## cubic Al (Fm3̄m), interstitial He (Heᵢ) diffusion, path: the lowest for long-range travel
DFT (PBEsol) results
remark: a rival form or path lies close; it may have changed its form; this method missed its lab check
activation energy for migration in the most favorable orientation, (111) biaxial strain of -2%: 0.052 eV

## face-centered cubic Au, Au-vacancy-assisted migration of Au-site Ru, path: the lowest for long-range travel
DFT (PBEsol) results
remark: a rival form or path lies close; it may have changed its form; this method missed its lab check
activation energy for migration in the most favorable orientation, (111) biaxial strain of -2%: 1.692 eV